Formula & Functional & Remark & Energy of reaction with all species adsorbed separately [eV] \\
\hline
the reaction CH3C(O)CHC(CH2)O* → CH2C(O)CHC(CH2)O* + H* on Ru(10-11) & RPBE//rev-vdW-DF2 & not checked against measurements & -0.29 \\